Simulation summary

According to PBE+D3(BJ), ZrHf$_3$Se$_5$Te$_3$ in No. 6 ((001) plane strained biaxially by -4.5%) has a total energy per atom referenced to zero strain of 35.53 meV atom⁻¹ and a ⟨σ$_∥$⟩ (tension positive) of -5.052 GPa.
According to rSCAN, baddeleyite titanium dioxide ((100) in-plane biaxial strain of +3%, no out-of-plane cell relaxation) (remark: doubtful: it includes the strain energy of another functional's geometry) has a total energy per atom referenced to zero strain of 14.96 meV atom⁻¹.
At the SevenNet-l3i5 (machine-learned potential) level, AlBN2 in R3m (-1% biaxial strain in the (0001) plane) shows a total energy per atom referenced to zero strain of 2.930 meV atom⁻¹ and a ⟨σ$_∥$⟩ (tension positive) of -5.679 GPa.
According to PET-OMat-S (machine-learned potential), Fe$_2$PtNi$_9$ intermetallic in No. 123 (uniaxial strain ε = +2% along [100]) has a total energy per atom referenced to zero strain of 2.188 meV atom⁻¹ and an axial stress under uniaxial loading (tensile positive) of 3.144 GPa.